TaHfK2O6 (Fm-3m), substitutional strontium on the potassium site, on 1 of 8 sublattice sites
functional: r2SCAN+D3(BJ)-ATM
energy of substitution: -4.98 eV

Ge4S2SeTe (Cc), substitutional bismuth on the tellurium site, on 1 of 4 sublattice sites
functional: rVV10
energy of substitution: 1.16 eV

ditungsten carbide (Pbcn), substitutional silicon on the carbon site, on 1 of 8 sublattice sites
functional: SCAN+rVV10
remark: doubtful: it includes the strain energy of another functional's geometry
energy of substitution: 3.48 eV

NbFeNi2 (I4/mmm), V substituting for Nb, 1 in 9
functional: r2SCAN+rVV10
remark: doubtful: it includes the strain energy of another functional's geometry
energy of substitution: -0.07 eV

AlBa3Sb2O9 (P-3m1), substitutional nitrogen on the oxygen site (next to 2 Sb), on 1 of 18 sublattice sites
functional: r2SCAN
energy of substitution: 3.37 eV

Sc2LuLaO6 (Imm2), substitutional hafnium on the scandium site, on 1 of 6 sublattice sites
functional: PET-OMat-S (machine-learned potential)
energy of substitution: 0.35 eV

B2 RuAl (Pm-3m), Mo substituting for Ru, 1 in 16
functional: r2SCAN
energy of substitution: 1.19 eV

MoRu3Si2 (P4/mmm), Pt substituting for Ru (13-fold site), 1 in 12
functional: AM05
remark: doubtful: it includes the strain energy of another functional's geometry
energy of substitution: -0.16 eV

Au5Ca4Si3 (Cm), substitutional germanium on the silicon site (site 3 of 3), on 1 of 9 sublattice sites
functional: PBEsol
energy of substitution: -0.09 eV

rock salt yttrium nitride, substitutional gold on the yttrium site, on 1 of 16 sublattice sites
functional: TM
energy of substitution: 6.97 eV

Hf2ScLiO6 (R3), substitutional cadmium on the lithium site, on 1 of 4 sublattice sites
functional: TM
remark: doubtful: it includes the strain energy of another functional's geometry
energy of substitution: 4.35 eV

InHf4N3 (P63/mmc), substitutional phosphorus on the nitrogen site (site 2 of 2), on 1 of 18 sublattice sites
functional: SevenNet-l3i5 (machine-learned potential)
energy of substitution: 1.44 eV